DFT results

Within GGA-PBEsol, (Al, Nb) co-doped Ruddlesden-Popper Sr5Ti4O13 (1 Al and 1 Nb on Ti sites per 2 formula units) (lowest arrangement found, stress-free, space group C2, the ideal Ruddlesden-Popper cell's axes a ≤ b) (remark: not checked against measurements; includes local shifts around the defects) is found to have a mean Ti polar displacement along the a axis of 0.000 angstrom, a mean polar displacement Δ_Ti along b of 0.000 angstrom, a mean Ti polar displacement along the c axis of 0.006 angstrom and an ionic polarisation using formal charges of 0.2 μC/cm2.
the overall reaction 5 MoI4(g) + 3 SiCl4(g) + 6 H2(g) ⟶ Mo5Si3(s) + 10 I2(g) + 12 HCl(g) was studied in rev-vdW-DF2 (remark: this method missed its lab check, putting depositions too far uphill), where its reaction energy (electronic) equals 10.70 eV, its ΔG_rxn (200 °C, each gas at 1 bar) equals 5.87 eV, its ΔG_rxn (300 °C, each gas at 1 bar) equals 4.90 eV and its ΔG_rxn (400 °C, each gas at 1 bar) equals 3.95 eV.
A Si atom (bonded to 1 H at 1.78 Å and 4 C at 1.89 to 1.95 Å; bonded to the added H; 6.8 Å into the 4H-SiC from the interface) at interstitial H (charge -1; 6.8 Å into the 4H-SiC from the interface) in a stack of nitrided SiO2 on 4H-SiC(11-20) was studied in HSE (remark: one small model of the interface), where its q_IAO(Si) in the ground state equals 1.05 e.
Within r2SCAN+rVV10//rev-vdW-DF2, AlH(CH3)2/Al3Sc(111) (Al/Sc termination, acac precoverage 2.5 × 10¹⁴ cm⁻²) (2.03 nm² cell, acac: acetylacetonate) (remark: the same calculation in rev-vdW-DF2 missed its lab check on clean surfaces; an adsorbed state may be short-lived; the clean surface's cell may differ in width) is found to have a ΔE_ads relative to the clean surface (positive = weaker adsorption) of 0.54 eV.
Within rev-vdW-DF2, Ir-for-Ti substitution at one site 2.2 Å below the TiN(100) surface is found to have an Ir height above the topmost atoms of the clean surface of -2.03 angstrom, an off-centre displacement of the iridium atom of 0.17 angstrom, a d_min(Ir–N) of 2.13 angstrom, a d_min(Ir–Ti) of 2.82 angstrom, a net charge on iridium (Bader partitioning) of 0.66 e and a maximum displacement of the host atoms of 0.29 angstrom.
Within RPBE//r2SCAN+rVV10, the reaction O-SiH2(NHtBu)* + OH → O-SiH(NHtBu)* + H2O (hydrogen abstraction by a radical; following O-H* + SiH2(NHtBu)2 → O-SiH2(NHtBu)* + tBuNH2; the grafted Si is bonded to one O of the surface) on (101) surface of α-cristobalite SiO2 with 4.9 Q³ silanols per nm² (1.63 nm² cell) (remark: not checked against measurements; no saddle was found) is found to have an overall barrier for reaction and desorption, taken as the largest uphill energy difference from any earlier to any later state of 0.05 eV.
Within HSE, Ga on Al's site next to interstitial H in alpha-Al2O3 (space group R-3c) (charge 0, spin 1/2, about C3 symmetry, nucleus: H with 1 Ga at 1.86 Å, 1 Al at 1.96 Å and 6 O at 2.02 to 2.07 Å, part of the defect and with the most spin) (remark: this charge is never the stable one) is found to have a ¹H isotropic hyperfine coupling constant of 1382 MHz, an electron–nuclear dipolar coupling A_dip of ¹H (A∥ = A_iso + 2A_dip) of 8.03 MHz, a ∫(ρ↑ − ρ↓) dV over the atom's Voronoi cell of 0.639 electrons, an atomic s spin population ρ_s (PAW sphere) of 0.358 electrons and an atomic p spin population ρ_p (PAW sphere) of 0.001 electrons.
Within RPBE on r2SCAN geometries, the recoil ejection of W from the surface of initially bare W(110), then modified (added H: 1.2 per nm²) (kick along the outward normal to the W atom, which has 10 W-W and 1 W-H bonds to the surface and lies 1.10 Å below the highest atom, 0.85 nm² cell at 0 K) (remark: the same calculation in r2SCAN missed its lab check on differences between elements' cohesive energies; the free atom's calculated spin isn't the real one's) is found to have a vertical dissociation energy for removing a neutral tungsten atom at fixed geometry of 9.38 eV.
Within PBEsol on r2SCAN geometries, solute Li atoms in TiSi2 (space group Cmcm) (rich limits set by the pure elements or spontaneous vacancies, ignoring other compounds) (remark: not checked against measurements) is found to have an equilibrium E_a for interstitial diffusion from the ground-state site, Ti-rich of 4.95 eV and an equilibrium E_a for interstitial diffusion from the ground-state site, Si-rich of 4.05 eV.
Within HSE, S_O–S_O in m-HfO2 (in its lowest form at each charge) (remark: not checked against measurements) is found to have a lowest principal value of the force dipole tensor at defect charge q = +2, Fermi level at the top of the valence band (positive when it dilates the crystal) of 3.8 eV, a P_2 (principal elastic dipole components ordered P_1 ≤ P_2 ≤ P_3, positive = expansive), q = +2, E_F = E_VBM of 14.1 eV and a P_max(q = +2, E_F = E_VBM), largest eigenvalue of the elastic dipole tensor (positive = expansion) of 33.4 eV.
Within ωB97M-V//r2SCAN+rVV10, the reaction Ti(acnac)2* + Hacnac(g) → Ti(acnac)3* + H* (on O) (acnac = 4-iminopent-2-en-2-olate) at a top Ti atom (originally bonded to 5 O) on bare rutile-phase TiO2(110) slab (1.15 nm² cell) (remark: not checked against measurements; a state may be metastable; crowded by its periodic images; sensitive to the slab's thickness) is found to have a ΔE_uptake of the ligand of -0.87 eV.
A free-standing 2.96 nm thick (101) film of Pt2Si (space group I4/mmm) (27 atomic layers, both faces Pt-terminated and cut 0.82 Å above the next Si layer) was studied in r²SCAN (remark: not checked against measurements), where its energy ΔE above the bulk crystalline phase (T = 0 K) equals 0.092 eV atom⁻¹ and its effective surface energy γ_eff at 0 K (excess energy per nominal area) equals 1.40 J/m2.
Within LAK on r2SCAN geometries, an O atom (bonded to 3 In at 2.07 to 2.09 Å) in amorphous indium gallium oxide with an atomic In:Ga ratio of 1:5 (defect-free, quenched sample 3) (remark: such values missed their lab check; a learned potential made the glass) is found to have a C_Q(¹⁷O) of 4.01 MHz.
Within B3LYP-D4/C-PCM, the first transition state in the aqueous cleavage of the Si-O bond of Si(CF3)(OH)2-OSiH3 (a cluster model of a low-k film or a silane's monolayer) by OH⁻ (3 further explicit waters, etchant at 1 mol/L, associative path; at this point: Si-O forms and 2 H transfers) is found to have an internuclear distance of the scissile Si–O bond to the leaving group of 1.646 angstrom, an imaginary frequency magnitude of 137 1/cm, a d(Si–O) of the forming bond of 2.229 angstrom and a forming bond–leaving group bond angle of 84 °.
Within r²SCAN, an H atom (neighbours In at 1.83 Å (which has 4 O), Zn at 1.99 Å (4 O); nearest O at 2.49 and 2.53 Å) at an O vacancy with one H 2.8 Å away (charge -1; as H on metal; the missing O was bonded to 1 In, 1 Ga and 2 Zn; the metals nearest to the vacant site are Ga at 1.5 Å, In at 1.8 Å, Zn at 2.7 Å, Zn at 2.9 Å and Zn at 3.0 Å) in a-InGaZnO (In:Ga:Zn = 3:1:2) (remark: such values missed their lab check, which had only other elements; a learned potential made the glass; it may ionize in a larger cell; metals trap two of the electrons, and in HSE06 such forms are almost never as stable as charge +1) is found to have a ²H quadrupole coupling constant C_Q of 0.040 MHz and a quadrupole asymmetry parameter η of 0.51.
Within ωB97M-V/SMD//B3LYP-D4, the reaction of the F⁻ anion with Ge(OH)3–OGe(OH)3 (model compound for GeO2) that cleaves the Ge–O linkage in water (4 further explicit waters, etchant at 1 mol/L, associative path) (remark: this method missed its lab check) is found to have a ΔG of the product complex vs. separated reactants (25 °C) of -4.0 kJ/mol.
a single Ge adatom on Rh(111) was studied in RPBE (remark: the same calculation in r2SCAN+rVV10 missed its lab check on barriers), where its E_d (hopping, easiest direction) equals 0.191 eV.
Within HSE, C on Si's site near the interface of Al2O3 on 4H-SiC(0001) (1.0 Å into the 4H-SiC from interface 1, the Si face, (0001), of 4H-SiC against Al2O3, at a site bonded to 3 C + 1 O) (remark: one site in one model; one charge is only metastable; includes a wider rearrangement of the stack; this method missed its lab check) is found to have a (+1/0) charge transition level above the VBM of amorphous Al2O3 of 1.31 eV, a (+1/0) charge transition level below the CBM of amorphous Al2O3 of 4.13 eV, a trap energy E_T − E_V for the 0/-1 transition, with E_V of 4H-SiC of 3.66 eV, an E_C − ε(0/-1) of 4H-SiC of -0.52 eV, a (0/-1) charge transition level above the VBM of amorphous Al2O3 of 5.26 eV and a (0/-1) charge transition level below the CBM of amorphous Al2O3 of 0.18 eV.
the reaction Al(C2H5)3* → Al(C2H5)2* + C2H5* on Al-terminated θ-CuAl2(001) precovered with 1.1 iPr-amd per nm² (1.83 nm² cell, iPr-amd: N,N'-diisopropylacetamidinate) was studied in RPBE//rev-vdW-DF2 (remark: no saddle was found on the path), where its E_max of the proposed path vs. gas-phase reactant equals 0.75 eV.
Within r2SCAN+rVV10, a single Ru adatom at an A step (with a square microfacet), with Ti in every third site of its edge, of Ru(0001) (remark: this method missed its lab check on barriers; the adatom is metastable, as it's lower once it enters or rearranges the surface; the program warned about an electronic state; the slab's magnetism may be an artefact; the added element's arrangement is assumed) is found to have a barrier for adatom descent by rolling over the step edge, from the upper-edge site of 0.983 eV, an Ehrlich–Schwoebel barrier for hopping (step-descent saddle energy minus terrace saddle energy) of 0.510 eV and a step-descent barrier by exchange, from the upper step edge of 0.288 eV.
An O atom (bonded to 1 In and 2 Ga; 3.16 Å from the defect) at interstitial H (charge -1; as H on metal; nearest metals In at 1.9 Å, Ga at 1.9 Å, Zn at 2.0 Å, Ga at 3.1 Å and Ga at 3.3 Å) in a-InGaZnO (In:Ga:Zn = 1:3:2) was studied in LAK on r2SCAN geometries (remark: such values missed their lab check; a learned potential made the glass; usually not the lowest form at this charge), where its C_Q(¹⁷O) equals 5.42 MHz.
Within r2SCAN on HSE06 geometries, the W_i defect in GaAs (charge +1, spin 1/2, about C3v symmetry) is found to have a net spin magnetization summed over all As sites of 0.23 electrons, a net spin magnetization summed over all Ga sites of 0.06 electrons and a net spin magnetization summed over all W sites of 0.70 electrons.
Within LAK on r2SCAN geometries, an In atom (neighbours O at 2.09, 2.11, 2.14, 2.14 and 2.29 Å; nearest metal Ga at 3.08 Å; 3.05 Å from the defect) at an O vacancy with two H 3.0 Å away (charge +1; as H2; the missing O was bonded to 1 Ga and 2 Zn; the metals nearest to the vacant site are Ga at 1.8 Å, Zn at 2.6 Å, Zn at 2.8 Å, In at 3.1 Å and Ga at 3.7 Å) in amorphous InGaZnO4 of low density (4.75 g/cm³) (remark: not checked against measurements; a learned potential made the glass; the structure isn't a minimum in HSE06; the isotropic part lacks core polarization; this form is never the stable one in HSE06) is found to have a ¹¹⁵In isotropic hyperfine coupling constant of -33.1 MHz, a ¹¹⁵In hyperfine interaction along the principal axis of weakest coupling of -30.6 MHz, a ¹¹⁵In hyperfine coupling tensor principal component (intermediate in magnitude) of -33.4 MHz and a ¹¹⁵In HFCC (largest-magnitude principal component) of -35.3 MHz.
The Co_In defect in bixbyite In2O3 (space group Ia-3) (charge -1, spin 3/2, on the In site with 6 O at a mean 2.19 Å, about C2 symmetry, nucleus: Co with 6 O at 2.09 to 2.24 Å, part of the defect and with the most spin) was studied in r2SCAN on HSE06 geometries (remark: not checked against measurements), where its C_Q(⁵⁹Co) equals 64.0 MHz.